{"compound": "CoPt2Cu", "space_group": "P4/mmm", "method": "HLE17", "average DOS within approximately ±0.2 eV of the Fermi level [states/eV per atom]": 0.614, "average Fermi velocity [10⁵ m/s]": 5.267, "spin polarization ratio near the Fermi energy [%]": -50.87, "highest spin moment of any atom [μ_B]": 2.104}
{"compound": "LaYAgZn", "space_group": "F-43m", "system": "nickel substituting for silver, 1 in 8", "method": "r2SCAN+rVV10", "average DOS within approximately ±0.4 eV of the Fermi level [states/eV per atom]": 0.851}